CoNiAs (space group F-43m, cubic) by LDA (remark: doubtful: it includes the strain energy of another functional's geometry) => E − E(P-62m) 5.49 meV atom⁻¹
CaAs (space group Fm-3m, cubic) by r2SCAN+D3(BJ) (remark: doubtful: it includes the strain energy of another functional's geometry) => E − E(P-62m) 374.5 meV atom⁻¹
AgZn5 (space group Cmmm, orthorhombic) by WC (remark: doubtful: it includes the strain energy of another functional's geometry) => E − E(P-62m) 42.84 meV atom⁻¹